Computed values

- BaZrP₂ [R3̄m], neutral zirconium vacancy, relative to the pure elements, supercell of 28 atoms: PET-OMAD-S (machine-learned potential) ΔEf 7.31 eV
- NaSr₂LaS₄ [P2/m], neutral sulfur vacancy (next to 2 La, 1 Na and 3 Sr), relative to the pure elements, supercell of 32 atoms: r²SCAN+D4 ΔEf 5.51 eV
- ScAuOSe [P21], neutral O vacancy (site 1 of 2), 32-atom cell, from the pure elements: DFT-PBEsol ΔEf 5.75 eV
- V2ReMoS8 [Pmm2], neutral S vacancy (next to 2 Re and 1 V), 24-atom cell, from the pure elements: rVV10 ΔEf 2.90 eV
- AgAuS [P2₁/m], neutral gold vacancy, relative to the pure elements, supercell of 36 atoms: SevenNet-l3i5+D3(BJ) (machine-learned potential) ΔEf 0.38 eV
- Ca₂MgRuO₆ [C2/m], neutral magnesium on the ruthenium site, relative to the pure elements, supercell of 40 atoms: DFT-PBEsol ΔEf 1.22 eV
- In₂Ga₂S₃Se₃ [C2], neutral selenium vacancy (site 1 of 2), relative to the pure elements, supercell of 30 atoms: PET-OMat-S (machine-learned potential) ΔEf 1.21 eV
- TiTa3Nb2C3 [P3m1], neutral Ta-on-Nb antisite (site 1 of 2), 36-atom cell, from the pure elements: DFT-r2SCAN ΔEf -0.17 eV
- CaLa₃Te₄ [P6₃/mmc], neutral lanthanum vacancy (site 2 of 2), relative to the pure elements, supercell of 64 atoms: DFT-HSE06 (remark: doubtful: it includes the strain energy of another functional's geometry) ΔEf 1.54 eV
- MgLaCuZn [F4̄3m], neutral magnesium vacancy, relative to the pure elements, supercell of 32 atoms: rMS-RPBEl (remark: doubtful: it includes the strain energy of another functional's geometry) ΔEf 1.82 eV
- Zr₃Pd₂Zn₇ [C2/m], neutral palladium vacancy, relative to the pure elements, supercell of 36 atoms: r²SCAN-L (remark: doubtful: it includes the strain energy of another functional's geometry) ΔEf 1.59 eV
- Fe₂TlS₂ [I4/mmm], neutral hydrogen interstitial, relative to the pure elements, supercell of 25 atoms: DFT-r2SCAN ΔEf 1.08 eV
- Sc₆Cu₂O [P2₁/c], neutral hydrogen interstitial, relative to the pure elements, supercell of 36 atoms: DFT-r2SCAN ΔEf -0.61 eV
- Zr₂PdNiCu₂Ga₂ [P4̄m2], neutral copper vacancy (8-fold site), relative to the pure elements, supercell of 32 atoms: DFT-PBEsol ΔEf -0.02 eV
- MgZn₃O₄ [I4/mmm], neutral oxygen vacancy (next to 2 Mg and 4 Zn), relative to the pure elements, supercell of 40 atoms: DFT-HSE06 (remark: doubtful: it includes the strain energy of another functional's geometry) ΔEf 5.06 eV
- Nb₁₂InSb₃ [Pmmm], neutral indium on the niobium site (site 5 of 5), relative to the pure elements, supercell of 32 atoms: DFT-HSE06 (remark: doubtful: it includes the strain energy of another functional's geometry) ΔEf 0.97 eV
- Pb6SnSe4Te3 [Cm], neutral Te vacancy (site 3 of 3), 42-atom cell, from the pure elements: DFT-r2SCAN ΔEf 2.20 eV
- Y₃Fe₄Ga₄ [I4̄2m], neutral yttrium vacancy, relative to the pure elements, supercell of 33 atoms: DFT-HSE06 (remark: doubtful: it includes the strain energy of another functional's geometry) ΔEf 1.80 eV
- WTiMo2S8 [P3m1], neutral S vacancy (site 7 of 8), 36-atom cell, from the pure elements: MACE-MPA-0 (machine-learned potential) (remark: doubtful: it includes the strain energy of another functional's geometry) ΔEf 2.36 eV
- Sc₂PbZrO₆ [R3], neutral oxygen vacancy (site 2 of 2), relative to the pure elements, supercell of 30 atoms: DFT-PBEsol ΔEf 5.51 eV
- Y2IrIn [P4/mmm], neutral Ir vacancy, 32-atom cell, from the pure elements: DFT-HSE06 (remark: doubtful: it includes the strain energy of another functional's geometry) ΔEf 1.15 eV
- Zr₂Pt₃NiSi₄ [P4̄m2], neutral silicon vacancy (site 2 of 3), relative to the pure elements, supercell of 40 atoms: WC (remark: doubtful: it includes the strain energy of another functional's geometry) ΔEf 2.05 eV
- Sr3IrO6 [P21/c], neutral Sr vacancy (8-fold site), 40-atom cell, from the pure elements: r²SCAN+D3(BJ)-ATM (remark: not the ground state; doubtful: it includes the strain energy of another functional's geometry) ΔEf 7.66 eV
- MgPb₃S₃Se [R3m], neutral lead vacancy (site 2 of 3), relative to the pure elements, supercell of 32 atoms: MS0 (remark: doubtful: it includes the strain energy of another functional's geometry) ΔEf 1.98 eV